{"formula": "IrMn", "sg": "P4/mmm, No. 123", "case": "uniaxial strain ε = -3% along [110]", "xc": "PBE", "calculated bandgap energy [eV]": 0.00}
{"formula": "LiZn₂Tl", "sg": "I4/mmm, No. 139", "xc": "WC", "calculated bandgap energy [eV]": 0.00}